Calculated properties

crystal & space group & system & method & remark & magnetization M [μB per atom] \\
\hline
Li2Ni3C2 (lithium nickel carbide) & No. 55 & - & PBE & - & 0.00 \\
ordered VS0.5Se1.5 & No. 156 & under biaxial strain of +2% in the (0001) plane & PBE & - & 0.28 \\
Nb6Co11B5 & C2/m & - & PBE & - & 0.35 \\
HfV3O8 & Pmmm & +1.5% biaxial strain in the (001) plane & PBEsol & - & 0.25 \\
LiNbO3-type MnSnO3 & - & - & RPBE+U & - & 0.00 \\
Y4ZrNi25 intermetallic & No. 65 & - & PBE & - & 0.25 \\
Na2FeO4 & Cmcm & -1.6% biaxial strain in the (001) plane & HSE06 & - & 0.29 \\
MnOsPtGa intermetallic & No. 216 & - & r²SCAN & not the ground state & 1.02 \\
H2NiO2 & No. 164 & - & r²SCAN & - & 0.40 \\
Nb2CrN3 (niobium chromium nitride) & No. 71 & - & PBE & - & 0.43 \\
TaV4Al3 intermetallic & No. 140 & - & PBE & - & 0.00 \\
TaMnPb2Si2 (tantalum manganese lead silicide) & No. 12 & - & PBEsol & - & 0.56 \\
Y2CoO4 (yttrium cobalt oxide) & No. 139 & - & PBE & - & 0.21 \\
V5C2N3 & No. 166 & in the unit cell of Nb5C2N3 & PBEsol & - & 0.35 \\
MoFeIr2B2 (molybdenum iron iridium boride) & No. 31 & under biaxial strain of +2% in the (010) plane & PW91 & - & 0.38 \\
NiF2 (nickel fluoride) & - & 2D sheet & PBEsol & - & 0.67 \\